hafnium disilicide (No. 63), (100) cleavage, C49 structure, axes c < a < b, a cut that shares one atomic plane's atoms between the two sides, with 1 Hf and 1 Si per cell outermost on one side and 1 Hf and 3 Si per cell on the other
functional: r²SCAN+rVV10 on r²SCAN geometries
remark: not checked against measurements; r2SCAN probably overstates the clean faces' magnetism; this cut was chosen for its relaxed work, and a flat one may break fewer bonds
rigid work of separation (both faces together, unrelaxed): 4.90 J/m²
peak traction (in rigid separation, estimated at r2SCAN's peak opening): 27.8 GPa